Calculations on tetragonal SrAgGaN (space group P4/nmm, #129) (on the lattice of SrCuGaN) with r2SCAN meta-GGA yield an e-ph resistivity at 300 K (I ∥ ab) of 14.95 uOhm cm, a c-axis resistivity due to electron-phonon scattering at 300 K of 107.4 uOhm cm, an electron-phonon coupling constant λ of 0.369 and an electron mean free path λ (300 K) of 13.05 nm.
With r2SCAN meta-GGA, we obtain for hexagonal La2CdCuSi2 (space group P-6m2, #187) (remark: doubtful) an e-ph resistivity at 300 K (I ∥ ab) of 150.0 uOhm cm, a c-axis resistivity due to electron-phonon scattering at 300 K of 545.6 uOhm cm, an electron-phonon coupling constant λ of 1.036 and an electron mean free path λ (300 K) of 1.218 nm.